Compound; Case; Theory; Remark; Lowest eigenvalue of the elastic dipole tensor in charge state 0 (positive for lattice expansion) [eV]; P2 (q = 0), elastic dipole tensor eigenvalue with P1 ≤ P2 ≤ P3 (positive for expansion) [eV]; Highest principal component of the elastic dipole tensor, P_max (charge state 0, positive for expansion of the host) [eV]
4H-SiC; nearest-neighbor B_Si–O_i pair, most stable geometry for each charge state; HSE06 hybrid DFT; not checked against measurements; -3.3; 8.0; 19.4